We ran DFT-r2SCAN on CaHoCuSe$_{3}$ (Cmcm, #63) and found that its formation energy is -1.74 eV/atom.

We ran r2SCAN+rVV10 on AgAu2GaTe4 (I-42m) and found that its 400–700 nm absorption cross section per volume of a sphere in water in the small-particle limit is 13 μm²/μm³ and its 700–1350 nm absorption cross section per volume of a sphere in water in the small-particle limit is 22 μm²/μm³.

When Zr$_{2}$Ni$_{9}$Al (P4/mmm, #123) is calculated with DFT-r2SCAN, the number of 4d electrons per zirconium atom in filled states is 3.3, the zirconium 4d band centre (filled states only, Fermi level at zero) is -3.13 eV, the number of 3d electrons per nickel atom in filled states is 8.9, the nickel 3d band centre (filled states only, Fermi level at zero) is -1.98 eV, the number of 3p electrons per aluminum atom in filled states is 2.5 and the aluminum 3p band centre (filled states only, Fermi level at zero) is -4.23 eV.

We ran r2SCAN+U on Fe$_{2}$TiO$_{4}$ (P2$_{1}$, #4) and found that its number of 3d electrons per iron atom in filled states is 6.2, its iron 3d band centre (filled states only, valence band top at zero) is -3.34 eV, its number of 3d electrons per titanium atom in filled states is 1.9, its titanium 3d band centre (filled states only, valence band top at zero) is -4.68 eV, its number of 2p electrons per oxygen atom in filled states is 5.1 and its oxygen 2p band centre (filled states only, valence band top at zero) is -4.09 eV.